Q: What does scalar-relativistic r²SCAN give for an isolated system of one neutral lanthanum atom and one neutral lead atom (lowest electronic state found)?
A: The excitation energy from the lowest to the next electron configuration found at 0.4 Å is 0.29 eV, the excitation energy from the lowest to the next electron configuration found at 0.45 Å is 0.40 eV, the excitation energy from the lowest to the next electron configuration found at 0.5 Å is 0.08 eV, the excitation energy from the lowest to the next electron configuration found at 0.7 Å is 0.98 eV, the excitation energy from the lowest to the next electron configuration found at 0.8 Å is 0.27 eV and the excitation energy from the lowest to the next electron configuration found at 0.9 Å is 0.10 eV.